At the PBEsol+DMFT level, AlB2-type vanadium diboride(10-11) surface (space group #191) (3.9 Å thick film) shows a maximum dynamically screened moment of a d shell in the paramagnetic state of 0.091 μ_B, a largest equal-time local magnetic moment of any d shell of 1.797 μ_B and a quasiparticle mass renormalisation of 1.180.
According to DFT-LDA, Ir_Mg in B4 magnesium selenide (6.25% Ir-doped) has a calculated HOMO-LUMO energy gap ΔEHL of 0.557 eV.
At the HSE06 hybrid DFT level, tetragonal Cd2PbGeP4 (space group #82) shows a calculated band gap of 0.9 eV.
According to HSE06 hybrid DFT, a neutral H interstitial in Ca4Sb2S (space group I-42d) (28-atom cell) has a calculated max. energy gap near EF of 1.668 eV and a calculated HOMO-LUMO energy gap ΔEHL of 0.000 eV.
According to r2SCAN meta-GGA, Nb2Co8NiAl (space group P3m1) has a DOS near EF (about ±0.4 eV) of 0.987 states/eV per atom, a spin polarization P close to the Fermi level of -43.65 % and a largest local magnetic moment (spin contribution) of 1.900 μ_B.
At the r2SCAN meta-GGA level, monoclinic BaAuO2 (space group #12) shows a DOS near EF (about ±0.4 eV) of 1.117 states/eV per atom.
According to r2SCAN meta-GGA, rhombohedral Ru4Ir(10-11) surface (space group #166) (9.2 Å thick film) has a DOS near EF (about ±0.2 eV) of 1.234 states/eV per atom.
According to r2SCAN meta-GGA, a (100)-oriented slab of BaRhPdSb2 (roughly 9 angstroms thick, using the ordered phase's crystallographic axes, outermost rhodium atoms replaced by nickel) has a vacuum work function of 3.8 eV.